Calculated properties

GeMg2N4Si (Pc, no. 7)
functional: GLLB-SC
hole eff. mass (directional harmonic avg.): 1.977 m0

AlIn2N4Sc (Cm, no. 8), lattice parameters set to In2GaAlN4 values
functional: LAK
hole eff. mass (directional harmonic avg.): 2.448 m0

BiCs2O4Sb (C2, no. 5)
functional: r2SCAN
hole eff. mass (directional harmonic avg.): 3.374 m0

alpha-MgCl2 (R-3m)
functional: PBE+D3(BJ)
remark: doubtful
hole eff. mass (directional harmonic avg.): 1.245 m0

ordered AlSe0.5S0.5, two-dimensional (2D) nanosheet, biaxially strained in plane by -1%
functional: PBEsol
hole eff. mass (directional harmonic avg.): 2.493 m0

CsRbGe2Br6 (P4/mmm), on the lattice of CsRbSn2Br6
functional: PBE
hole eff. mass (directional harmonic avg.): 0.192 m0

AsHg3ISe4 (P6_3mc, no. 186), at 3 gigapascals
functional: RPBE
hole eff. mass (directional harmonic avg.): 0.847 m0

Br12Cs4NbTl (R-3m, no. 166)
functional: SCAN
remark: doubtful
hole eff. mass (directional harmonic avg.): 1.694 m0

BiNaO2 (R-3m, no. 166)
functional: LDA
hole eff. mass (directional harmonic avg.): 2.563 m0

ordered AlP0.5As0.5 (R3m, no. 160)
functional: r2SCAN
hole eff. mass (directional harmonic avg.): 0.307 m0

Li2NbO6Ta (R3, no. 146), biaxially strained by -1% in the (0001) plane
functional: PBEsol
hole eff. mass (directional harmonic avg.): 1.742 m0
strain-induced change in total energy: 2.615 meV atom⁻¹
mean in-plane stress σ_∥ (positive = tensile): -3.378 GPa

ordered Hf0.5Zr0.5S2 (P2/m, no. 10), biaxially strained by +2% in the (100) plane
functional: PBE+D3(BJ)
hole eff. mass (directional harmonic avg.): 0.671 m0
strain-induced change in total energy: 8.513 meV atom⁻¹
mean in-plane stress σ_∥ (positive = tensile): 3.037 GPa